First-principles data

compound  symmetry  method  result
Sc₃PdAuIn₃  P6̄  r²SCAN  magnitude of the Pd quadrupole coupling constant 128 MHz; position of the highest-frequency peak in the palladium NQR spectrum 38.5 MHz; electric field gradient V_zz at In -9.84 ×10²¹ V/m²; asymmetry parameter η of the In EFG tensor 0.32; magnitude of the In quadrupole coupling constant 184 MHz; position of the highest-frequency peak in the indium NQR spectrum 30.4 MHz
ZnMnBr4  R-3m  r²SCAN+U+rVV10  magnitude of the Mn quadrupole coupling constant 0.922 MHz; position of the highest-frequency peak in the manganese NQR spectrum 0.267 MHz
Hf2Pt9In  P4/mmm  r²SCAN  magnitude of the In quadrupole coupling constant 41.5 MHz; position of the highest-frequency peak in the indium NQR spectrum 6.91 MHz
C13H13NOSe  P-1  r²SCAN+rVV10  magnitude of the N quadrupole coupling constant 1.90 MHz; position of the highest-frequency peak in the nitrogen NQR spectrum 1.50 MHz; electric field gradient V_zz at Se 46.1 ×10²¹ V/m²; asymmetry parameter η of the Se EFG tensor 0.36
C₈H₁₂ClNO₆  P1̄  r²SCAN+rVV10  magnitude of the Cl quadrupole coupling constant 1.63 MHz; position of the highest-frequency peak in the chlorine NQR spectrum 0.865 MHz
CeZnGe  P63/mmc  r²SCAN  magnitude of the Ge quadrupole coupling constant 20.8 MHz; position of the highest-frequency peak in the germanium NQR spectrum 3.47 MHz
PdCuAu₅  Cmmm  r²SCAN  magnitude of the Cu quadrupole coupling constant 6.65 MHz; position of the highest-frequency peak in the copper NQR spectrum 3.35 MHz
La₂NIBr₂  C2/m  r²SCAN+rVV10  magnitude of the I quadrupole coupling constant 99.6 MHz; position of the highest-frequency peak in the iodine NQR spectrum 29.3 MHz
RbScGa₂Cl₆  R3  r²SCAN+rVV10  magnitude of the Sc quadrupole coupling constant 0.675 MHz; position of the highest-frequency peak in the scandium NQR spectrum 0.145 MHz
(HBr)₂(HI)  Cmc2₁  r²SCAN+rVV10  magnitude of the Br quadrupole coupling constant 465 MHz; position of the highest-frequency peak in the bromine NQR spectrum 233 MHz
Na₂NiInO₄  P2/m  r²SCAN+U  magnitude of the In quadrupole coupling constant 165 MHz; position of the highest-frequency peak in the indium NQR spectrum 26.8 MHz
Sr₂CaRh₂  Immm  r²SCAN  magnitude of the Ca quadrupole coupling constant 4.84 MHz; position of the highest-frequency peak in the calcium NQR spectrum 0.999 MHz; electric field gradient V_zz at Rh 2.28 ×10²¹ V/m²; asymmetry parameter η of the Rh EFG tensor 0.67
Ta₃Mo₂Pd  P4/mmm  r²SCAN  magnitude of the Pd quadrupole coupling constant 92.9 MHz; position of the highest-frequency peak in the palladium NQR spectrum 27.9 MHz
HfZr₂Au₄Sn₄  I4̄2m  r²SCAN  magnitude of the Zr quadrupole coupling constant 1.66 MHz; position of the highest-frequency peak in the zirconium NQR spectrum 0.499 MHz
Mg₃In₂Ga₂  C2/m  r²SCAN  magnitude of the Ga quadrupole coupling constant 17.7 MHz; position of the highest-frequency peak in the gallium NQR spectrum 9.72 MHz
C₇H₁₁KO₉S  P1̄  r²SCAN+rVV10  magnitude of the S quadrupole coupling constant 3.25 MHz; position of the highest-frequency peak in the sulfur NQR spectrum 1.84 MHz
LaFe₂Ga  Pmma  r²SCAN  magnitude of the Ga quadrupole coupling constant 15.0 MHz; position of the highest-frequency peak in the gallium NQR spectrum 7.75 MHz
CsRbWS₄  P2₁/m  r²SCAN+rVV10  magnitude of the Rb quadrupole coupling constant 9.09 MHz; position of the highest-frequency peak in the rubidium NQR spectrum 5.19 MHz; electric field gradient V_zz at W -2.46 ×10²¹ V/m²; asymmetry parameter η of the W EFG tensor 0.28
BaMg₂AgGe  I4mm  r²SCAN  magnitude of the Mg quadrupole coupling constant 3.90 MHz; position of the highest-frequency peak in the magnesium NQR spectrum 1.07 MHz; electric field gradient V_zz at Ag -7.99 ×10²¹ V/m²; asymmetry parameter η of the Ag EFG tensor 0.00; electric field gradient V_zz at Ge 7.21 ×10²¹ V/m²; asymmetry parameter η of the Ge EFG tensor 0.00
Ba₄BiAsI₂  P2/m  r²SCAN+rVV10  magnitude of the As quadrupole coupling constant 22.6 MHz; position of the highest-frequency peak in the arsenic NQR spectrum 11.7 MHz
CaHfBi  P4/nmm  r²SCAN+rVV10  magnitude of the Hf quadrupole coupling constant 1051 MHz; position of the highest-frequency peak in the hafnium NQR spectrum 225 MHz; electric field gradient V_zz at Bi 7.86 ×10²¹ V/m²; asymmetry parameter η of the Bi EFG tensor 0.00; magnitude of the Bi quadrupole coupling constant 80.2 MHz; position of the highest-frequency peak in the bismuth NQR spectrum 13.4 MHz
La₃Cu₃As₄  I4̄3d  r²SCAN  magnitude of the Cu quadrupole coupling constant 10.9 MHz; position of the highest-frequency peak in the copper NQR spectrum 5.46 MHz; electric field gradient V_zz at As -13.6 ×10²¹ V/m²; asymmetry parameter η of the As EFG tensor 0.00; magnitude of the As quadrupole coupling constant 102 MHz; position of the highest-frequency peak in the arsenic NQR spectrum 51.2 MHz
Ba₂LaNpO₆  P2₁/c  r²SCAN+U  magnitude of the La quadrupole coupling constant 18.6 MHz; position of the highest-frequency peak in the lanthanum NQR spectrum 3.98 MHz
NaUF₅·H₂O  P2₁/c  r²SCAN+U  magnitude of the O quadrupole coupling constant 9.02 MHz; position of the highest-frequency peak in the oxygen NQR spectrum 2.46 MHz
SrHfZr2N4  R3m  r²SCAN  magnitude of the Hf quadrupole coupling constant 624 MHz; position of the highest-frequency peak in the hafnium NQR spectrum 134 MHz
NiPdCuAl  I4̄m2  r²SCAN  magnitude of the Pd quadrupole coupling constant 83.7 MHz; position of the highest-frequency peak in the palladium NQR spectrum 25.1 MHz; electric field gradient V_zz at Cu -1.91 ×10²¹ V/m²; asymmetry parameter η of the Cu EFG tensor 0.00; magnitude of the Cu quadrupole coupling constant 10.1 MHz; position of the highest-frequency peak in the copper NQR spectrum 5.07 MHz
Mg₂Hf₂Zr  I4/mmm  r²SCAN  magnitude of the Hf quadrupole coupling constant 700 MHz; position of the highest-frequency peak in the hafnium NQR spectrum 150 MHz; electric field gradient V_zz at Zr -2.58 ×10²¹ V/m²; asymmetry parameter η of the Zr EFG tensor 0.00; magnitude of the Zr quadrupole coupling constant 11.0 MHz; position of the highest-frequency peak in the zirconium NQR spectrum 3.29 MHz
NiMnTeS  R3m  r²SCAN+rVV10  magnitude of the Mn quadrupole coupling constant 30.6 MHz; position of the highest-frequency peak in the manganese NQR spectrum 9.19 MHz; electric field gradient V_zz at Te -4.69 ×10²¹ V/m²; asymmetry parameter η of the Te EFG tensor 0.00; electric field gradient V_zz at S 2.35 ×10²¹ V/m²; asymmetry parameter η of the S EFG tensor 0.00
CrPd₁₄Bi  P4/mmm  r²SCAN  magnitude of the Bi quadrupole coupling constant 54.5 MHz; position of the highest-frequency peak in the bismuth NQR spectrum 9.09 MHz
HfNbAg  P4/nmm  r²SCAN  magnitude of the Nb quadrupole coupling constant 40.9 MHz; position of the highest-frequency peak in the niobium NQR spectrum 6.81 MHz; electric field gradient V_zz at Ag -4.91 ×10²¹ V/m²; asymmetry parameter η of the Ag EFG tensor 0.00
V2CrIrN  P4/mmm  r²SCAN  magnitude of the Cr quadrupole coupling constant 13.1 MHz; position of the highest-frequency peak in the chromium NQR spectrum 6.76 MHz; electric field gradient V_zz at N 0.81 ×10²¹ V/m²; asymmetry parameter η of the N EFG tensor 0.26; magnitude of the N quadrupole coupling constant 0.403 MHz; position of the highest-frequency peak in the nitrogen NQR spectrum 0.329 MHz
ScNi₄P₃  P4/mmm  r²SCAN  magnitude of the Ni quadrupole coupling constant 6.83 MHz; position of the highest-frequency peak in the nickel NQR spectrum 3.66 MHz